PBEsol + dilute-defect thermodynamics run on NiSi in Pnma, 0.2 at.% excess Si (remark: the same calculation in r2SCAN missed its lab check on diffusion in compounds; a lower path may exist) finished: effective activation energy at 300 °C of diffusion by the Ni vacancy, formation plus migration (along c) = 2.61 eV, effective activation energy at 300 °C of diffusion by the Ni antisite-vacancy pair, formation plus migration (along c) = 8.65 eV, effective activation energy at 300 °C of diffusion by the Si antisite-vacancy pair, formation plus migration (along c) = 2.15 eV, effective activation energy at 300 °C of diffusion by the divacancy, formation plus migration (along c) = 3.53 eV
PBEsol + dilute-defect thermodynamics run on Ni5Al3 in Cmmm, 0.2 at.% excess Ni, with the a axis shorter than b (remark: the same calculation in r2SCAN missed its lab check on diffusion in compounds) finished: effective activation energy at 300 °C of diffusion by the Ni vacancy, formation plus migration (along a) = 2.57 eV, effective activation energy at 300 °C of diffusion by the Ni interstitial, formation plus migration (along a) = 4.04 eV
PBEsol + dilute-defect thermodynamics run on Al3Ni in Pnma, 0.2 at.% excess Al (remark: the same calculation in r2SCAN missed its lab check on diffusion in compounds; a lower path may exist) finished: effective activation energy at 300 °C of diffusion by the Ni vacancy, formation plus migration (along a) = 2.62 eV, effective activation energy at 300 °C of diffusion by the Al antisite-vacancy pair, formation plus migration (along a) = 2.95 eV, effective activation energy at 300 °C of diffusion by the Ni antisite-vacancy pair, formation plus migration (along a) = 5.21 eV